We ran DFT (r2SCAN) on substitutional Pd on the Zn site (Pd_Zn) in 2H-ZnSe (1 in 18) and found that its total spin moment per cell is 2 μ_B and its maximum spin magnetic moment on a single atom is 0.840 μ_B.

We ran HSE03 on substitutional Cr on the Mo site (Cr_Mo) in MoCuAl4 in P4/mmm (1 in 4) (remark: doubtful) and found that its total spin moment per cell is 1.1 μ_B.

When a neutral vacant La site (Va_La) in BaLa2FeS5 in I4/mcm (36-atom cell) is calculated with vdW-DF2, the total spin moment per cell is 19 μ_B and the maximum spin magnetic moment on a single atom is 3.323 μ_B.

We ran DFT (r2SCAN) on a neutral vacant Bi site (Va_Bi) in BaCuBiTe3 in P-1 (36-atom cell) (remark: doubtful) and found that its total spin moment per cell is 0.370 μ_B and its maximum spin magnetic moment on a single atom is 0.035 μ_B.

We ran DFT (r2SCAN) on substitutional Li on the Zr site (Li_Zr) in scheelite ZrGeO4 (1 in 8) and found that its total spin moment per cell is 3 μ_B and its maximum spin magnetic moment on a single atom is 0.357 μ_B.

We ran DFT (r2SCAN) on a neutral native Po interstitial (Po_i) in RbIrPoO6 in P312 (27-atom cell) and found that its total spin moment per cell is 2 μ_B and its maximum spin magnetic moment on a single atom is 0.385 μ_B.

When a neutral Hf vacancy (18-fold site) in Hf2Co12Si7 in P-6 (42-atom cell) is calculated with r²SCAN+rVV10 (remark: doubtful: the moment doesn't fit the electron count, so bands are partly filled on this k-mesh), the total spin moment per cell is 5.185 μ_B and the maximum spin magnetic moment on a single atom is 1.150 μ_B.

When substitutional Zr on the Al site (Zr_Al) in Al2O3 in Pbcn (1 in 16) is calculated with PBEsol+SOC, the total spin moment per cell is 0.999 μ_B, the maximum spin magnetic moment on a single atom is 0.672 μ_B and the highest atom-resolved orbital moment mL in absolute value is 0.032 μ_B.

We ran r²SCAN+rVV10 on neutral interstitial F (F_i) in K2Li2PbO4 in C2/m (27-atom cell) and found that its total spin moment per cell is 1 μ_B and its maximum spin magnetic moment on a single atom is 0.658 μ_B.

We ran DFT (r2SCAN) on neutral interstitial Li (Li_i) in RbMnI3 in P-1 (30-atom cell) and found that its total spin moment per cell is 1 μ_B and its maximum spin magnetic moment on a single atom is 4.229 μ_B.

We ran DFT (LDA) on a neutral Tl vacancy in Fr2TlTaO4 in Imm2 (32-atom cell) and found that its total spin moment per cell is 1 μ_B and its maximum spin magnetic moment on a single atom is 0.279 μ_B.

When a neutral Li-on-Sb antisite (Li_Sb) in NaLi2Sb in Fm-3m (32-atom cell) is calculated with r²SCAN+SOC (remark: doubtful), the total spin moment per cell is 1.968 μ_B.